With r2SCAN+rVV10, we obtain for WB₄ [P6₃/mmc] a Wulff shape elongation of 1.34, a Wulff shape flatness of 1, a percentage area of the main crystallographic form in the equilibrium habit of 44 %, an average surface energy γ_avg of the Wulff particle of 3.562 J/m2, a formation energy of a 5 nm nanoparticle of -0.012 eV atom⁻¹ and an equilibrium morphology sphericity of 0.94.
With DFT (r2SCAN), we obtain for Hg₂Ge₂AsP₃ [C2] a volume of 23.1 Å3/atom.